DFT results

DFT-PBEsol run on Ga2Al3As5 (space group I-4m2) (remark: doubtful) finished: mean electronic dielectric constant ε∞ = 10.98, long-wavelength index of refraction (isotropic average) = 3.313
MACE-MPA-0 (machine-learned potential) run on BaLaAgS3 (space group Cmcm) (remark: without LO-TO splitting) finished: highest-frequency Γ mode without LO–TO splitting = 253 cm-1
PET-MAD-S 1.6 (machine-learned potential) run on SrNa6F8 (space group R-3) finished: elastic stiffness c44 = 18.61 GPa, isotropic Poisson ratio (VRH) = 0.363, polycrystalline longitudinal sound velocity = 4.726 km s⁻¹, polycrystalline transverse sound velocity = 2.194 km s⁻¹, θD from elastic constants = 306.7 K
BEEF-vdW run on LaScAl2 (space group P4/mmm, no. 123) finished: softest optical mode frequency at q = 0 (negative if unstable) = 130.5 cm-1